harmonic transition-state theory on rev-vdW-DF2 run on the reaction Ru(CH2CHCHCH2)* → Ru* + CH2CHCHCH2* on Ru(10-11) (remark: this method missed its lab check on barriers) finished: log10(kf/s⁻¹) at 200 °C = 9.5, log10(kf/s⁻¹) at 300 °C = 10.0, log10(kf/s⁻¹) at 400 °C = 10.3, log10 of the reverse rate constant in s⁻¹ at 300 °C, per site at unit coverages = 8.4
r2SCAN meta-GGA run on argutite (germanium oxide), Mn substitutional on Ge, lowest-energy structure taken separately for each charge (remark: the supercell may bias an open shell's anisotropy; not checked against measurements) finished: biaxial strain coefficient of the formation energy, (001) plane, tensile strain positive, charge state q = 0 = 9 meV/%, dE_f/dε (uniaxial stress ∥ [100], tensile ε > 0, q = 0) = 2 meV/%
LAK on r2SCAN geometries run on amorphous indium gallium oxide with an atomic In:Ga ratio of 2:1, Ga atom (bonded to 4 O at 1.83 to 1.93 Å), quenched structure 2, no defects (remark: such values missed their lab check; a learned potential made the glass; the sign means little, as η is near 1) finished: ⁷¹Ga C_Q = -16.5 MHz
r2SCAN+rVV10 run on phosphosilicate glass with one P to eight Si (modelled as Si32P4O74), reaction Si-O + HCl → Si-Cl + H-O of one molecule with one Si-O bond, at one 1.61 Å bond picked as typical, with the attacked Si bonded to 4 O, and the leaving O to 2 Si at an angle of 158° to the bond, with the molecule beside it, before it reacts (remark: the glass is a bond-switching model) finished: separation between the Si under attack and the departing O = 1.61 Å, Si···Cl separation of the attacked centre and the guest molecule's Cl = 4.04 Å, interatomic distance between the reacting molecule's Cl and the migrating H = 1.30 Å, leaving O–transferred H separation = 3.97 Å
RPBE//r2SCAN+rVV10 run on initially bare α-Al2O3(0001) slab carrying 15.3 adsorbed HF per nm², removal of one surface atom as H2O(g), cell area 1.37 nm² (remark: not checked against measurements; a rebuilt layer, which a real surface needn't reach; an upper bound) finished: E_rem, lowest value among the sites found, any ligands sourced from the surface = 1.67 eV
transition-state theory on PBEsol with r2SCAN+rVV10's prefactor run on individual W atom on the (110) surface of Cu (remark: the same calculation in r2SCAN+rVV10 missed its lab check on barriers; the adatom is metastable, as it's lower once it enters or rearranges the surface; functionals disagree on its spin) finished: hop frequency per pathway in the second easiest direction at 25 °C = 2.3e-25 s⁻¹, hop frequency per pathway in the second easiest direction at 100 °C = 6.7e-18 s⁻¹, hop frequency per pathway in the second easiest direction at 250 °C = 2.2e-09 s⁻¹, hop frequency per pathway in the second easiest direction at 400 °C = 0.00011 s⁻¹
transition-state theory on HSE06-D3(BJ)//r2SCAN+rVV10 run on amorphous Si3N4 with 4.3 NH2 and 4.3 NH per 100 Å² of surface, reaction [C6H4N3]* + Hf(NMe2)4 → NMe2* + [C6H4N3]Hf(NMe2)3 (Hf(NMe2)4 = tetrakis(dimethylamido)hafnium) at a full inhibitor layer of benzotriazole (bound by benzotriazole + NH2* → C6H4N3* + NH3; 3.4 per nm²), 10 Pa gas pressure, 1.16 nm² cell (remark: not checked against measurements; from a constrained structure, not a true saddle; its edge-sharing tetrahedra may be unusually reactive; one patch of a glass that a learned potential made; the final products' energy is unknown; the slab has a lower form; with estimated vibrations) finished: log10 of the net rate per site in s⁻¹ at 150 °C, for this reaction in the absence of competing ones = -40.6, log10 of the net rate per site in s⁻¹ at 250 °C, for this reaction in the absence of competing ones = -34.1, log10 of the net rate per site in s⁻¹ at 350 °C, for this reaction in the absence of competing ones = -29.7
DFT-LDA run on tetragonal (P42/nmc) Hf0.5Zr0.5O2, clamped to the polar phase's (011) plane at 0% biaxial strain, in its own lowest orientation, one quasi-random Hf16Zr16O64 cell (remark: not checked against measurements) finished: pseudocubic lattice parameter, shortest axis = 5.007 Å, intermediate pseudocubic lattice parameter = 5.007 Å, pseudocubic long-axis length = 5.198 Å
PBEsol + non-self-consistent spin-orbit coupling on rescaled r2SCAN geometries run on Os (P63/mmc), free-standing 1.23 nm diameter [2-1-10] nanowire, 23 atoms per repeat, 300 K, current along the wire (remark: not checked against measurements; functionals differ widely on its moments; its moments gain little, and may vanish with more k-points) finished: G_ball (ΔEF = -0.2 eV) = 20.5 G₀, G_ball (ΔEF = -0.1 eV) = 20.0 G₀, G_ball (ΔEF = +0.1 eV) = 19.2 G₀, G_ball (ΔEF = +0.2 eV) = 19.2 G₀
HSE06 (partly with r2SCAN force constants) + T-matrix and Boltzmann transport run on beta-silicon carbide, H substitutional on C, neutral, off-center H, 1 unpaired electron, defect concentration 1×10²⁰ cm⁻³, 300 K, RTA (remark: the same calculation in r2SCAN missed its lab check; leaves out scattering by the defect's spin or reorientation; may not be converged in the phonon mesh; from a small supercell, whose images affect the defect strongly) finished: phonon frequency at 50% thermal conductivity accumulation = 1.9 THz, phonon mean free path at 50% cumulative thermal conductivity = 2800 nm
B2GP-PLYP-D3(BJ)//ωB97X-D3(BJ) run on the gas-phase dissociative electron attachment e⁻ + EtC≡CEt → CH3CHCCCH2CH3⁻ + H, parent molecule: 3-hexyne (remark: not checked against measurements) finished: reaction threshold energy from thermochemistry at 0 K = 3.10 eV
r2SCAN+rVV10//rev-vdW-DF2 run on detachment of the CCHCHCHCH ring from Ir(cyclo[CCHCHCHCH])(C2H4)2* on Ir(111), with the ring and Ir(C2H4)2 both remaining adsorbed (remark: this method puts whole depositions too far uphill) finished: reaction energy with each species adsorbed separately = 0.50 eV
HSE06 hybrid DFT run on w-aluminum nitride, Al self-interstitial, lowest-energy structure taken separately for each charge (remark: not checked against measurements) finished: relaxation volume in charge state 0 = 19.3 Å³, biaxial strain coefficient of the formation energy, (001) plane, tensile strain positive, charge state q = 0 = -67 meV/%, dE_f/dε for uniaxial stress ∥ [100] (ε > 0 in tension, q = 0, min. over orientations) = -61 meV/%, strain sensitivity of the defect formation energy under [100] uniaxial tensile stress, signed maximum over orientations (q = 0) = -6 meV/%
PBE0-D3(BJ) on r2SCAN+rVV10 geometries run on amorphous-phase HfSiO4, reaction Si-O + H2 → Si-H + H-O of one molecule with one Si-O bond, single site picked for low TS energy, d(Si–O) = 1.59 Å, attacked Si coordination 4 O, leaving O coordination 1 Si + 1 Hf, ∠Si–O–Hf = 103° (remark: barely checked against measurements; a learned potential made the glass; probably about 0.2 eV too low, to judge by coupled cluster on molecules; the search is unsure in glasses with a metal; the attacked bond doesn't fully break) finished: relative TS energy ΔETS (w.r.t. the gas-phase reactant and guest-free glass) = 1.54 eV, energy barrier relative to the most stable pre-reaction complex at the bond = 1.54 eV
r2SCAN+rVV10 run on single Au atom on free-standing monolayer 1H-MoTe2 with a single Mo vacancy, saddle-point geometry for through-sheet diffusion finished: atom–sheet distance, measured from the sheet's mid-plane = 3.56 Å, Bader partial charge of gold = -0.22 e, Hirshfeld magnetic moment of Au = 0.02 Bohr magnetons, total spin moment of the cell = 3 Bohr magnetons, shortest gold–tellurium distance = 2.61 Å, ΔE_def(sheet) = 0.46 eV
r2SCAN meta-GGA run on diffusion of the Ru vacancy along the coincidence interface of RuAl(110) with Si-terminated 3C-SiC(111), matched at 13:20 surface cells, rotated by 16.1°, SiC strained by 0.8% and -1.3% (remark: this method missed its lab check; an idealized interface) finished: defect formation energy at the boundary minus that of the same defect in bulk RuAl = -0.92 eV
r2SCAN-D4//ωB97X-D3(BJ) run on gas-phase dissociative ionization e⁻ + AlEt2Cl → AlEtCl⁺ + C2H5 + 2 e⁻ (remark: not checked against measurements) finished: reaction threshold energy from thermochemistry at 0 K = 9.92 eV
DD-PBE0 on HSE06 geometries run on quartz (silicon dioxide) (P3221, no. 154), F-F pair (F_i–F_i), charge -1, spin 1/2, about C1 symmetry, nucleus: Si with 4 O at 1.60 to 1.63 Å, 3.44 Å from the atom with the most spin (remark: this charge is never the stable one; HSE06, which gave the structure, may spread the hole too far) finished: net unpaired spin inside the atomic Voronoi polyhedron = 0.002 electrons
rev-vdW-DF2 run on MoBr4 on a tetragonal MoSi2(110) surface terminated by both Mo and Si atoms finished: nearest-neighbour Mo_ads–Si_surf distance = 2.50 Å, shortest bond from adsorbate Mo to surface Mo = 3.11 Å, nearest-neighbour Br_ads–Mo_surf distance = 2.66 Å, nearest-neighbour Br_ads–Si_surf distance = 2.89 Å, longest molybdenum-bromine bond length in the adsorbate = 2.66 Å
HSE06 on r2SCAN+rVV10 geometries run on free-standing HfO2 slab (parent phase: monoclinic P21/c, orientation: (010), cation layers: 6), biaxially strained by -1.5%, no adsorbates (remark: not checked against measurements; the k-mesh can miss a band edge) finished: mean electron affinity χ of the two faces, referenced to the bulk conduction band minimum = 3.38 eV
r2SCAN+rVV10 run on polar o-phase (Pca21) ZrO2 (100) film with 6 layers of metal ions and vacuum on both sides, polar along c, each face carrying 1 H2O per 26 Å² surface cell (remark: not checked against measurements) finished: Δd_1,2/d_bulk (cation layers counted from the surface, average of both surfaces) = 0.1 %, Δd_2,3/d_bulk (cation layers counted from the surface, average of both surfaces) = 0.4 %, Δd_3,4/d_bulk (cation layers counted from the surface, average of both surfaces) = 0.3 %
a collision-limit estimate on r2SCAN-D4//PBE0-D3(BJ) run on gas-phase reaction Cr(tfac)3 → Cr(tfac)2 + tfac, tfac: trifluoroacetylacetonato (remark: not checked against measurements) finished: log10 of the upper-bound first-order rate constant (s⁻¹) in the high-pressure limit at 200 °C = -17.8, log10 of the upper-bound first-order rate constant (s⁻¹) in the high-pressure limit at 300 °C = -10.9, log10 of the upper-bound first-order rate constant (s⁻¹) in the high-pressure limit at 400 °C = -6.1
DFT-LDA run on a parallel bilayer of PtS2 on H-MoTe2 in AbA CaB stacking, sites lettered from the bottom, anions in capitals, strained to a common lattice (remark: not checked against measurements) finished: E_rel (reference: AbA BcA stacking) = 34.04 meV per unit cell, van der Waals gap (distance between facing atomic planes) = 3.028 Å, electrostatic potential step Δφ across the slab (vacuum above minus below) = -258.7 mV, interlayer shear mode of rigid layers = 17.9 cm⁻¹, interlayer breathing mode of rigid layers = 28.3 cm⁻¹
harmonic transition-state theory on optB88-vdW//rev-vdW-DF2 run on HCHO(ads) → CH2(ads) + O(ads) on the Mo(321) surface (remark: the same calculation in rev-vdW-DF2 missed its lab check on barriers) finished: log10(kf/s⁻¹) at 200 °C = 10.9, log10(kf/s⁻¹) at 300 °C = 11.3, log10(kf/s⁻¹) at 400 °C = 11.6, log10 of the reverse rate constant in s⁻¹ at 300 °C, per site at unit coverages = -1.3, log10 of the reactive uptake coefficient per gas-surface collision at T = 300 °C = 0.0